Compound  Case  Theory  Remark  Result
amorphous phase of SiO2  reaction Si-O + H2O → Si-OH + H-O of one molecule with one Si-O bond, one representative site, d(Si–O) = 1.62 Å, ∠Si–O–Si = 128°, attacked Si bound to 4 O, leaving O to 2 Si  PBE0-D3(BJ) on r2SCAN+rVV10 geometries  barely checked against measurements; a learned potential made the glass; probably about 0.2 eV too low, to judge by coupled cluster on molecules  transition-state energy (relative to the free gas and the empty glass) 1.27 eV; activation barrier (from the molecule's lowest state beside the bond) 1.52 eV
bare TiN(100)  reaction Ru(dmbd)(CO)3 → Ru(dmbd)(CO)2* + CO* (Ru(dmbd)(CO)3 = tricarbonyl(2,3-dimethylbutadiene)ruthenium) at a full inhibitor layer of acetylacetone (enol) (bound by Hacac → C5H7O2* + ½ H2; 3.4 per nm²), less one molecule per cell,, 1.78 nm² cell  rev-vdW-DF2//r2SCAN+rVV10  not checked against measurements  transition-state energy (relative to the separated reactants) 1.13 eV; shift of the transition-state energy by the inhibitor (inhibited less uninhibited surface, each at its best site) 1.70 eV; reaction energy (from the separated reactants to the adsorbed products) -0.01 eV
bare Cu(111)  reaction HfCp(NMe2)3 → C11H22HfN3* + H* (by C-H scission; HfCp(NMe2)3 = (cyclopentadienyl)tris(dimethylamido)hafnium) at a full inhibitor layer of acetic acid (bound by AcOH → C2H3O2* + ½ H2; 6.7 per nm²), less one molecule per cell,, 1.48 nm² cell  optB88-vdW//r2SCAN+rVV10  not checked against measurements; an unconfirmed saddle  transition-state energy (relative to the separated reactants) 0.40 eV; activation barrier (from the adsorbed state) 1.27 eV; shift of the transition-state energy by the inhibitor (inhibited less uninhibited surface, each at its best site) 0.93 eV
Mo (110), bare  reaction [C4H9O3P]H* + MoCl5 → [C4H9O3P]MoCl4* + HCl at a full inhibitor layer of butylphosphonic acid (bound by BuPO3H2 → PC4H10O3* + ½ H2; 5.9 per nm²), 1.54 nm² periodic slab model  rev-vdW-DF2//r2SCAN+rVV10  not checked against measurements; from a constrained structure, not a true saddle  transition-state energy (relative to the separated reactants) 3.82 eV
amorphous Si3N4 with 4.3 NH2 and 4.3 NH per nm²  reaction [C6H4N3]* + Mo(CO)6 → [C6H4N3]Mo(CO)5* + CO at a full inhibitor layer of benzotriazole (bound by benzotriazole + NH2* → C6H4N3* + NH3; 3.4 per nm²), 1.16 nm² cell  optB88-vdW//r2SCAN+rVV10  not checked against measurements; its edge-sharing tetrahedra may be unusually reactive; one patch of a glass that a learned potential made; other bonds change too; the slab has a lower form  transition-state energy (relative to the separated reactants) 0.91 eV; activation barrier (from the adsorbed state) 1.72 eV; reaction energy (from the separated reactants to the adsorbed products) 0.44 eV; reaction energy (from the separated reactants to the separated products) 0.45 eV
OH-terminated amorphous Al2O3 (7.2 OH nm⁻²)  reaction MoOF4 → MoOF3* + F* at a full inhibitor layer of aniline (bound by aniline + OH* → C6H6N* + H2O; 4.5 per nm²), 1.11 nm² periodic slab model  optB88-vdW//r2SCAN+rVV10  not checked against measurements; from a constrained structure, not a true saddle; one patch of a glass that a learned potential made; the slab has a lower form; the top may be a constrained point on the way into the layer  transition-state energy (relative to the separated reactants) 0.63 eV; shift of the transition-state energy by the inhibitor (inhibited less uninhibited surface, each at its best site) 1.17 eV
OH-terminated amorphous HfO2 (6.7 OH nm⁻²)  reaction O-H* + HfCp(NMe2)3 → O-Hf(C5H5)(NMe2)2* + HNMe2 (HfCp(NMe2)3 = (cyclopentadienyl)tris(dimethylamido)hafnium) at a full inhibitor layer of butyltrihydroxysilane (bound by Si(nBu)(OH)3 + OH* → SiC4H11O3* + H2O; 4.2 per nm²), less one molecule per cell,, 1.19 nm² periodic slab model  optB88-vdW//r2SCAN+rVV10  not checked against measurements; a lower path may exist; from a constrained structure, not a true saddle; one patch of a glass that a learned potential made; the reference layer relaxed to a lower form  transition-state energy (relative to the separated reactants) 3.36 eV; activation barrier (from the adsorbed state) 4.51 eV; shift of the transition-state energy by the inhibitor (inhibited less uninhibited surface, each at its best site) 5.10 eV
W (110), bare  reaction MoCp2H2 → MoH(C5H5)2* + H* (MoCp2H2 = bis(cyclopentadienyl)dihydridomolybdenum) at a full inhibitor layer of acetic acid (bound by AcOH → C2H3O2* + ½ H2; 7.4 per nm²), less one molecule per cell,, 1.48 nm² periodic slab model  optB88-vdW//r2SCAN+rVV10  not checked against measurements; from a constrained structure, not a true saddle; its electronic state is in doubt; the inhibitors move aside, over an unknown barrier  transition-state energy (relative to the separated reactants) 2.90 eV; activation barrier (from the adsorbed state) 3.46 eV; shift of the transition-state energy by the inhibitor (inhibited less uninhibited surface, each at its best site) 7.17 eV
SiO2 glass with six Si atoms per OH group (represented by Si36O75H6)  reaction Si-OH + NH3 → Si-NH2 + H2O of one molecule with one Si-OH bond, at a representative 1.61 Å Si–O bond, with the attacked Si coordinated by 4 O, and the leaving O by 1 H and 1 Si at 119° to that bond  r2SCAN on r2SCAN+rVV10 geometries  barely checked against measurements; the glass is a bond-switching model; probably about 0.2 eV too low, to judge by coupled cluster on molecules  transition-state energy (relative to the free gas and the empty glass) 1.48 eV; activation barrier (from the molecule's lowest state beside the bond) 1.71 eV
bare C54-TiSi2(001)  reaction aniline → C6H6N* + H* (by C-H scission), 1.57 nm² cell  RPBE//r2SCAN+rVV10  r2SCAN+rVV10 missed its lab check on barriers; the slab has a lower form  transition-state energy (relative to the separated reactants) 1.04 eV
Ru (0001), bare  reaction [C4H7O]* + MoCl5 → Cl* + [C4H7O]MoCl4* at a full inhibitor layer of butanal (bound by butanal → C4H7O* + ½ H2; 3.8 per nm²), 1.57 nm² periodic slab model  optB88-vdW//r2SCAN+rVV10  not checked against measurements; from a constrained structure, not a true saddle; the top may be a constrained point on the way into the layer  transition-state energy (relative to the separated reactants) -1.18 eV